Calculated properties

Task: estimate the r2SCAN+rVV10 result for tetragonal (P42/nmc) HfO2 with K on 6.25% of the cation sites and compensating vacancies on 4.69% of the O sites (stress-free, one quasi-random Hf30K2O61 cell) (remark: the tetragonal cell is distorted, and is tetragonal only on average).
Answer: average QTAIM atomic charge of K 0.81 e, average QTAIM atomic charge of Hf 2.73 e and average QTAIM atomic charge of O -1.37 e